Calculated properties

Within DFT (PBEsol), CaCl$_6$Na$_2$Pb (R3) is found to have a bulk modulus B of 25 GPa. Within DFT (PBEsol), BaCaMg (I4mm) is found to have a bulk modulus B of 17 GPa. TaCu5 (Cmmm) was studied in DFT (PBEsol), where its bulk modulus B equals 177 GPa. AsGa$_2$InP$_2$ (I$\bar{4}$m2) was studied in DFT (PBEsol), where its bulk modulus B equals 73 GPa. As$_2$H$_2$O$_6$Zr (P$\bar{3}$) was studied in SevenNet-0+D3(BJ) (machine-learned potential), where its bulk modulus B equals 12 GPa. Within DFT (PBEsol), BiCdGeP (I2$_1$2$_1$2$_1$) is found to have a bulk modulus B of 50 GPa. GeSiW (Fdd2) was studied in PET-OMAD-S (machine-learned potential), where its bulk modulus B equals 201 GPa. Within HSE06 hybrid DFT, AgNb$_2$ (Fmmm) is found to have a bulk modulus B of 147 GPa. NbWSnP (Imm2) was studied in PET-OMat-S (machine-learned potential), where its bulk modulus B equals 156 GPa. Within DFT (PBEsol), InO$_8$P$_2$Y (I$\bar{4}$m2) is found to have a bulk modulus B of 145 GPa. BaCoIrO$_6$ (P312) was studied in PET-OMat-S (machine-learned potential), where its bulk modulus B equals 92 GPa. Within PET-OMAD-S (machine-learned potential), LiVPd2 (P4/mmm) is found to have a bulk modulus B of 99 GPa. Within DFT (PBEsol), Ag$_3$K$_3$P$_2$ (R$\bar{3}$m) is found to have a bulk modulus B of 29 GPa. Within DFT (PBEsol), N$_3$Ta$_2$V (Amm2) is found to have a bulk modulus B of 351 GPa. Within PET-MAD-S 1.6+D3(BJ) (machine-learned potential), Na4Be4As3P (Imm2) is found to have a bulk modulus B of 48 GPa. Hf$_3$Ir$_6$Mg$_2$Mn (Immm) was studied in PET-OMat-S (machine-learned potential), where its bulk modulus B equals 186 GPa. Within PET-OMat-S (machine-learned potential), AgRh$_2$V (Ama2) is found to have a bulk modulus B of 174 GPa. Within PET-OMAD-S (machine-learned potential), OSr$_2$Te (P4/nmm) is found to have a bulk modulus B of 45 GPa. Within HSE06 hybrid DFT, MgHgZn2Te2Se2 (C2) is found to have a bulk modulus B of 48 GPa. Within MACE-MPA-0 (machine-learned potential), NTi$_3$ (P6$_3$22) is found to have a bulk modulus B of 137 GPa. Within HSE06 hybrid DFT, Ti5Ga (Cmmm) is found to have a bulk modulus B of 125 GPa. Within DFT (PBEsol), NbSi$_6$TiW (P2) is found to have a bulk modulus B of 191 GPa. B4PAs2Sb (Pmm2) was studied in r2SCAN meta-GGA, where its bulk modulus B equals 136 GPa. Within PET-MAD-S 1.6 (machine-learned potential), C$_4$Si$_2$TiV (Pm) is found to have a bulk modulus B of 201 GPa. Al$_3$GaLuTi$_2$ (Fmm2) was studied in DFT (PBEsol), where its bulk modulus B equals 104 GPa. Within PET-MAD-S 1.6 (machine-learned potential), GaIn4N5 (I-4m2) is found to have a bulk modulus B of 146 GPa. Within DFT (PBEsol), CoNbTa (Fmmm) is found to have a bulk modulus B of 228 GPa. Au$_2$BaGaGe (I$\bar{4}$m2) was studied in SevenNet-0 (machine-learned potential), where its bulk modulus B equals 64 GPa. Within PET-MAD-S 1.6 (machine-learned potential), Hf$_3$Sb (Pm$\bar{3}$n) is found to have a bulk modulus B of 116 GPa. AsBe$_2$P$_3$Sn$_2$ (C2) was studied in SevenNet-0+D3(BJ) (machine-learned potential), where its bulk modulus B equals 76 GPa. Within DFT (PBEsol), Hf2W3VC6 (P3m1) is found to have a bulk modulus B of 327 GPa. CaIrPtSi$_2$ (I$\bar{4}$m2) was studied in MACE-MPA-0 (machine-learned potential), where its bulk modulus B equals 112 GPa.